Simulation summary

vdW-DF-cx run on orthorhombic BiInS3 [No. 62], As-on-Bi substitution (As_Bi), substituted fraction x = 1/8 (remark: doubtful: it includes the strain energy of another functional's geometry) finished: energy of substitution = 0.83 eV
rVV10 run on 4Hc-TaSe2, Hf-on-Ta substitution (Hf_Ta) (site 1 of 2), substituted fraction x = 1/16 finished: energy of substitution = -0.82 eV
r2SCAN run on PtIn2 [Fm-3m], Pb substituting for Pt, 1 in 8 finished: energy of substitution = 2.10 eV
PET-OMat-S (machine-learned potential) run on ZnTiNb2O8 [P2], Al substituting for Zn, 1 in 4 finished: energy of substitution = -3.52 eV
r²SCAN+D3(BJ)-ATM run on tetragonal ZnTa2N4 [No. 141], Li-on-Zn substitution (Li_Zn), substituted fraction x = 1/4 finished: energy of substitution = 0.59 eV
PBEsol run on tetragonal Zr4NbAu3 [No. 123], In-on-Au substitution (In_Au) (8-fold site), substituted fraction x = 1/12 finished: energy of substitution = 0.48 eV
r2SCAN run on SnSb2Te4 [R-3m], As substituting for Sn, 1 in 4 (remark: doubtful: it includes the strain energy of another functional's geometry) finished: energy of substitution = 1.48 eV
MACE-MPA-0+D3(BJ) (machine-learned potential) run on rock-salt CaO [Fm-3m], Ag substituting for Ca, 1 in 27 finished: energy of substitution = 5.81 eV
MACE-MPA-0 (machine-learned potential) run on cubic NiZnAs [No. 216], Al-on-Zn substitution (Al_Zn), substituted fraction x = 1/8 finished: energy of substitution = -0.66 eV
r2SCAN run on rhombohedral Cu7In6 [No. 166], Zn-on-In substitution (Zn_In) (16-fold site), substituted fraction x = 1/24 finished: energy of substitution = -0.24 eV
MACE-MPA-0 (machine-learned potential) run on rhombohedral Sr3ZnPtO6 [No. 167], Cd-on-Zn substitution (Cd_Zn), substituted fraction x = 1/4 finished: energy of substitution = 0.66 eV
SOGGA run on orthorhombic La5Ni2Sb [No. 69], Bi-on-Sb substitution (Bi_Sb), substituted fraction x = 1/4 (remark: doubtful: it includes the strain energy of another functional's geometry) finished: energy of substitution = 0.49 eV